Computed values

* CeRh2Ge2 (I4/mmm): HISS (remark: doubtful) magnetic moment 0.2 μB per atom
* BeHg2Te3 (Cmc2_1), (100) surface plane, slab thickness = 13.1 Å: HSE electron affinity 3.6 eV
* CrNi5 (P-62m), (10-10) surface plane, slab thickness = 7.4 Å: r²SCAN mean density of states in a window of roughly ±0.2 eV centred on EF 0.835 states/eV per atom, spin polarization near EF -41.83 %, highest spin moment of any atom 2.714 μ_B
* CeRuSn (C2/m), (001) surface plane, slab thickness = 19.2 Å: HSE12s work function φ 4.1 eV
* Ru2CoAgAl4 (R-3m): GGA-PBEsol mean density of states in a window of roughly ±0.4 eV centred on EF 0.409 states/eV per atom
* Heusler HfPd2Sn (Fm-3m): GGA-PBEsol V/N 17 Å³/atom
* Ta5BGe3 (P63/mcm), neutral Ta vacancy (17-fold site), 36-atom cell, from the pure elements: GGA-PBEsol E_f 2.3 eV
* rock-salt potassium bromide (Fm-3m), (001) surface plane, slab thickness = 19.7 Å: mTASK (remark: doubtful: the result may have an error that comes from the set-up or the analysis) calculated minimum direct band gap 6.513 eV; vs measured: bulk KBr (rock salt, Fm-3m): band gap = 7.4 eV (mostly low-temperature values)